Simulation summary

crystal & space group & case & theory & remark & result \\
\hline
TiAlB4 & P6/mmm & - & DFT-r2SCAN & - & bulk modulus 223 GPa \\
Ba$_{2}$Cd$_{3}$O$_{5}$ & C2/m, #12 & (001) surface & DFT-r2SCAN & - & surface energy 0.81 J/m² \\
Sc$_{4}$Zr$_{2}$Cu$_{8}$Be$_{12}$Zn$_{3}$ & I4/mmm, #139 & (101) surface & DFT-r2SCAN & - & surface energy 2.05 J/m² \\
Sr$_{2}$Ca$_{2}$Be$_{3}$(SO$_{4}$)F$_{12}$ & P$\bar{4}$m2, #115 & - & r²SCAN+U, scaled to measurement & - & energy of Mn²⁺'s emission from r2SCAN+U 2.73 eV \\
CsNb$_{2}$AsS$_{2}$ & P$\bar{6}$m2, #187 & - & r²SCAN+rVV10 & - & bulk modulus 96 GPa \\
CsBe$_{2}$ScAl$_{6}$V$_{2}$O$_{18}$ & R$\bar{3}$m, #166 & compare: mixture & PBEsol against the same mixture relaxed again & - & energy in PBEsol above the mixture of its competing phases 42 meV per atom \\
BaO & F$\bar{4}$3m, #216 & - & r²SCAN+rVV10 & - & net moment 0.00 μB per atom \\
Mg3ZnO4 & Pmn21 & - & DFT-HSE06 & - & net moment 0.00 μB per atom \\
TlTaF6 & Pa-3 & - & DFT-r2SCAN & - & energy of formation -3.18 eV per atom \\
tetragonal Sr$_{2}$NiMoO$_{6}$ & - & (101) surface & r²SCAN+U & with the H2O split & adsorption energy of H2O on a metal or metalloid ion -1.81 eV; adsorption energy of CO on a metal or metalloid ion less that of H2O 1.16 eV \\
Mg$_{4}$N$_{2}$S & R$\bar{3}$m, #166 & - & r²SCAN+rVV10 & - & shear modulus 45 GPa; Young's modulus 116 GPa \\
Sr$_{5}$O$_{4}$Te & Cmmm, #65 & - & DD-r²SCANH with spin-orbit coupling & - & calculated band gap 3.85 eV \\
Cu2Ti5O12 & P21/c & - & r²SCAN+U & - & largest atomic moment 0.67 μB; magnetisation 0.00 T; lead of parallel spins over the best other order -22 meV per magnetic atom \\
Pb$_{3}$In$_{2}$Te$_{3}$I$_{2}$ & Cmcm, #63 & - & DFT-r2SCAN & - & energy of formation -0.39 eV per atom \\
TlZr$_{2}$AsSe$_{2}$ & P$\bar{3}$m1, #164 & (0001) surface & r²SCAN+rVV10 & - & work function 2.76 eV \\
Mg$_{2}$Pd$_{5}$Te & Pbam, #55 & (010) surface & DFT-r2SCAN & - & adsorption energy of H by r2SCAN -0.66 eV; adsorption energy of S by r2SCAN -1.74 eV; adsorption energy of H less that of S by r2SCAN 1.07 eV \\
TiO$_{3}$H$_{4}$F$_{2}$ & P$\bar{1}$, #2 & - & r²SCAN+rVV10 & - & density 2.47 g/cm³; energy above competing phases 56 meV/atom; cohesive energy 4.47 eV/atom \\
Zn(OH)Cl & P63mc & - & r²SCAN+rVV10 & - & net moment 0.00 μB per atom \\
Li$_{2}$Al$_{2}$W$_{3}$TeO$_{16}$ & P1, #1 & - & DFT-r2SCAN & - & calculated least direct gap 3.36 eV \\
NaCu$_{3}$Hf$_{2}$O$_{6}$ & C2/m, #12 & - & DFT-r2SCAN & - & density-of-states mass of the electrons 0.94 mₑ; density-of-states mass of the holes 5.93 mₑ; mean hole mass in r2SCAN 3.89 mₑ; electrons' least distance to the next band, among the states near their edge 0.78 eV; electron mass in the lightest direction 0.35 mₑ; electron mass in the heaviest direction 1.64 mₑ \\
eta2-CuAl & - & (51$\bar{1}$) surface & RPBE & - & work function 4.48 eV \\
KNi$_{3}$SbO$_{6}$ & C2/m, #12 & - & r²SCAN+U & - & volume 12.0 Å³ per atom \\
K$_{6}$AgPt$_{2}$(HSO$_{3}$)(SO$_{3}$)$_{3}$Cl$_{4}$ & P1, #1 & - & DFT-r2SCAN & - & density 3.55 g/cm³; cohesive energy 3.97 eV/atom \\
CeZr$_{6}$Sn$_{16}$TcO$_{48}$ & C2/m, #12 & - & PBE0 & - & calculated band gap 3.73 eV \\